Cs₂CeI₆ in P3̄m1 / DD-r²SCANH / calculated minimum direct band gap 2.736 eV
Zr₂PtPdGa₂ in P6̄m2 / SevenNet-l3i5 (machine-learned potential) / lowest zone-centre optic mode frequency (negative when imaginary) -34.43 1/cm